{"compound": "amorphous phase of In-Ga-Zn-O with 1:3:6 cation stoichiometry", "system": "H atom (neighbours Zn at 1.76 Å (which has 3 O), Zn at 1.80 Å (4 O); nearest O at 2.22 and 2.30 Å) with the most spin in its sphere at interstitial H (charge 0; as H on metal; nearest metals Zn at 1.8 Å, Zn at 1.8 Å, Ga at 2.4 Å, Ga at 2.7 Å and Zn at 3.0 Å)", "method": "HSE06 on r²SCAN geometries", "remark": "a learned potential made the glass; the structure isn't a minimum in HSE06; this form is never the stable one in HSE06", "isotropic ¹H hyperfine coupling [MHz]": 946, "principal ¹H hyperfine value (smallest in size) [MHz]": 945, "principal ¹H hyperfine value (middle in size) [MHz]": 946, "principal ¹H hyperfine value (largest in size) [MHz]": 948}